First-principles data

| crystal | symmetry | functional | energy of formation [eV per atom] |
|---|---|---|---|
| tetragonal LiGa₂AsS₂ | I4̄m2 | r2SCAN | -0.91 |